Within DFT (r2SCAN), SrBiO3 (space group R-3) is found to have a compression modulus of 93 GPa.

AgAuBi (space group P4/nmm) was studied in DFT (r2SCAN), where its unscreened Drude plasma frequency ħω_p equals 6.75 eV, its minimum unscreened plasma energy over polarizations equals 6.20 eV, its energy of the lowest plasmon mode equals 10.67 eV, its quasi-static Q_LSPR (−ε1/ε2) at 633 nm equals 1.3, its solar-weighted absorptance of an optically thick sample equals 23 % and its T_vis of a 10 nm film equals 23 %.

SrBe6ON4 (space group C2/c) was studied in DFT (r2SCAN), where its hole effective mass along b equals 0.58 m_e and its mh* along c equals 1.4 m_e.

Ba2LaNb5O15 (space group P4/mbm) was studied in DFT (r2SCAN), where its abs(CQ) for La equals 9.26 MHz and its highest La NQR frequency equals 1.98 MHz.

ZrRhIrGa (space group I-4m2) was studied in DFT (r2SCAN), where its mean imaginary dielectric constant ε₂ due to interband transitions at wavelengths of 800 to 2500 nm equals 11.

Ba2NbMoN5 (space group Cmc21) was studied in r2SCAN shifted to the HSE06 gap, where its RI at 589 nm (along a) equals 3.01, its RI at 589 nm (along b) equals 2.83 and its nc(589 nm) equals 2.56.

Within GW (G0W0@HSE06), Sr2GaGeN (space group P21/m) is found to have a calculated bandgap energy of 0.84 eV.

Within r2SCAN+U+rVV10 shifted to the HSE06 gap, CsRb2FeCl5 (space group I4/mcm) is found to have a RI (long-wavelength limit) of 1.65, an electronic contribution to the dielectric constant of 2.72, a refractive index at a wavelength of 589 nm of 1.67, a double refraction at long wavelengths of 0.005, a birefringence at 589 nm of 0.005 and a constringence of 42.